Calculated properties

an O vacancy near the interface of amorphous HfO2 on amorphous SiO2 (model 2), 1.2 Å into the amorphous SiO2 from interface 1, total charge 0, reaction: Si-Si + HF → Si-F + H-Si
functional: r2SCAN + harmonic transition-state theory
remark: one path at one site in one model; an end point may not be fully relaxed; may include a change elsewhere in the stack; the reactants have a lower arrangement; only H's modes are counted; no tunnelling; not checked against measurements
kinetic isotope effect on the forward rate, hydrogen over deuterium (at 125 °C): 3.7
kinetic isotope effect on the forward rate, hydrogen over deuterium (at 400 °C): 2.4

single O vacancy in the near-interface region of an amorphous SiO2/(-201)-oriented β-Ga2O3 structure, 5.1 Å into the amorphous SiO2 from interface 1, total charge 0, reaction: Si-Si + HF → Si-F + H-Si
functional: r2SCAN + harmonic transition-state theory
remark: one path at one site in one model; an end point may not be fully relaxed; only H's modes are counted; no tunnelling; not checked against measurements
kinetic isotope effect on the forward rate, hydrogen over deuterium (at 125 °C): 4.1
kinetic isotope effect on the forward rate, hydrogen over deuterium (at 400 °C): 2.5
kinetic isotope effect on the reverse rate, hydrogen over deuterium (at 125 °C): 3.0
kinetic isotope effect on the reverse rate, hydrogen over deuterium (at 400 °C): 2.0

regular Al-O bond near the interface of Al2SiO5 on GaN(0001), 1.4 Å into the amorphous Al2SiO5 from interface 1, the Ga face, (0001), of GaN against Al2SiO5, total charge 0, reaction: Al-O + H2 → Al-H + H-O
functional: r2SCAN + harmonic transition-state theory
remark: one path at one site in one model; the bonds that change differ from those named; only H's modes are counted; no tunnelling; not checked against measurements
kinetic isotope effect on the forward rate, hydrogen over deuterium (at 125 °C): 2.6
kinetic isotope effect on the forward rate, hydrogen over deuterium (at 400 °C): 2.2
kinetic isotope effect on the reverse rate, hydrogen over deuterium (at 125 °C): 4.0
kinetic isotope effect on the reverse rate, hydrogen over deuterium (at 400 °C): 2.4

unsaturated bond on a Si atom bonded to three other Si atoms, close to the interface of HfSiO4 on Si(001), 0.6 Å into the Si from interface 1, the upper (001) face of Si against HfSiO4, total charge 0, reaction: among the atoms of Si• + HCl, a step that breaks Cl-H and forms Si-H
functional: r2SCAN + harmonic transition-state theory
remark: one path at one site in one model; a more direct path may be much lower; only H's modes are counted; no tunnelling; not checked against measurements
kinetic isotope effect on the forward rate, hydrogen over deuterium (at 125 °C): 2.1
kinetic isotope effect on the forward rate, hydrogen over deuterium (at 400 °C): 1.7